Within transition-state theory on ωB97M-V//PBE0-D3(BJ) with Lindemann falloff, the gas-phase reaction CH3CH2N(CH3)CH3 → HN(CH3)2 + C2H4 (remark: this method missed its lab check on main-group rates) is found to have a log10 of the pressure-dependent rate constant in s⁻¹ at 300 °C and 100 Pa of N2 of -11.5.
Within r2SCAN, a Ga atom (bonded to 5 O; to 4 O without the defect; 3.19 Å from the defect) at an O vacancy holding two H (charge +2; as one H on metal and a hydroxyl; the missing O was bonded to 3 Ga; nearest metals Ga at 1.8 Å, Ga at 2.3 Å, Ga at 2.7 Å, Ga at 3.0 Å and Ga at 3.0 Å) in amorphous indium gallium oxide with an atomic In:Ga ratio of 1:2 (remark: such values missed their lab check; a learned potential made the glass) is found to have a ⁷¹Ga C_Q of 18.6 MHz and a quadrupolar asymmetry of 0.42.
Within PBEsol, the band of the Si-N stretch of NH2 bonded to Si (2 modes per cell) at the reacting site after the step N-H* + SiMe3(NMe2) → N-SiMe3* + HNMe2 on Si(100)-(2×1), with one NH2 and one H on each dimer, and every NH2 on the same side of the row (1.2 nm² cell) (remark: not checked against measurements; the product may have lower forms; rough, from few k-points) is found to have a sum of the two in-plane components of the infrared intensity per cell of 44 km/mol.
Ni migration by the vacancy mechanism in RhAl (Pm-3m) (on Rh's site, paired with a vacancy of Rh) was studied in PBEsol on r²SCAN geometries (remark: not checked against measurements), where its Eb(solute–vacancy), with Eb > 0 for attraction equals 0.13 eV.
Within r²SCAN ΔSCF on r²SCAN+rVV10 geometries, a C atom (bonded to O and Cr; one of 5 alike) of intact adsorbed Cr(CO)6 on OH-terminated m-HfO2(-111) (terminal OH: 2.3 nm⁻², bridging OH: 2.3 nm⁻²) (θ = 0.76 nm⁻²) (remark: not checked against measurements; a bond of the surface opens; less sure, as electrons probably drifted into a level that the hole pulls down) is found to have a binding-energy shift ΔEb of the C 1s photoemission peak, taking C attached to both O and Cr in gas-phase Cr(CO)6 as zero of -1.67 eV and a ΔEFS(C 1s) relative to C bonded to O and Cr in gas-phase Cr(CO)6 of -1.33 eV.
Within r²SCAN ΔSCF on r²SCAN+rVV10 geometries, a C atom (bonded to 3 C, and to Ru of the surface) of intact adsorbed (2,4-dimethylpentadienyl)(ethylcyclopentadienyl)ruthenium on pristine RuAl(110) (θ = 1.00 nm⁻²) (remark: its lab check passed, but had no case like this; partly dissociated, with a bond stretched by over 18%) is found to have a C 1s binding energy (referenced to the Fermi level, calibrated to one measured line) of 284.68 eV.
Cr segregated at the Σ5 (310)[001] symmetric tilt grain boundary in bcc Mo (one segregated atom for every 0.78 nm² of boundary) was studied in r2SCAN (remark: this method missed its lab check), where its impurity segregation energy from substitutional solution in bulk molybdenum, energetically most favourable site (negative if bound) equals -0.21 eV.
Within RPBE on rescaled rev-vdW-DF2 geometries, substitutional Pd at a site 0.3 Å below the Ru(10-11) surface (remark: the same calculation in rev-vdW-DF2 missed its lab check on pure metals) is found to have a ΔE_sub (Pd from Pd(s), Ru to Ru(s)) of -0.32 eV and a segregation energy relative to the equivalent site 4.4 Å below the surface (negative if this site is favored) of -0.86 eV.